First-principles data

α-cristobalite SiO2(101) with 4.9 single silanols per nm², reaction O-Si(OEt)3* + H2 → O-SiH(OEt)2* + EtOH (co-reactant's ligand exchange; following O-H* + Si(OEt)4 → O-Si(OEt)3* + EtOH; the grafted Si is bonded to one O of the surface), 1.63 nm² cell; r2SCAN+rVV10; calculated gap of the thin slab with its surface states (before the step): 6.05 eV; calculated gap of the thin slab with its surface states (at the transition state): 5.90 eV; calculated gap of the thin slab with its surface states (after the step, with any gaseous product gone): 6.53 eV
β-Si3N4(0001) (OH: 6.0 nm⁻², NH: 6.0 nm⁻²), etch step (*N)2Si(OH)2 + H2O(g) → (*N)Si(OH)3 + *NH (H2O breaking the Si-N back bond; once the site has reacted with 1 H2O; the site also has a dative bond to *NH2), in-plane cell area of 1.50 nm²; HSE06-D3(BJ)//r2SCAN+rVV10 (remark: includes the relief of any strain from the step before; one edge is a state of the slab's back; other bonds change too; the surface is metastable, as it has a lower form); calculated gap of the thin slab with its surface states (with the products adsorbed): 5.03 eV
Ge(110), with one H on each top Ge atom, etch step (*Ge)(*GeH)2Ge(CH3) + H2O(g) → (*Ge)(*GeH)Ge(CH3)(OH) + *GeH2 (H2O breaking the Ge-Ge chain bond), 1.36 nm² cell; r2SCAN+rVV10 (remark: its k-points omit Γ, so the gap may be too wide; the saddle covers only part of the step); calculated gap of the thin slab with its surface states (at the transition state): 1.96 eV